Computed values

1. (101) face of alpha-cristobalite SiO2 carrying 4.9 hydroxyls per square nanometre as single silanols, C atom (in C11H13Hf; bonded to 3 H and Hf) of the adsorbed product of the step O-H* + HfCp2Me2 → O-Hf(C5H5)2Me* + CH4, adsorbate coverage of 0.61 per nm²: r2SCAN on r2SCAN+rVV10 geometries (remark: the product may have lower forms) Bader charge of C (ground state) -0.45 e, Bader charge of C (with the core hole, counting its charge) -1.25 e, adsorbate's gain of Bader electrons with the core hole (which overstates the charge transfer) 0.09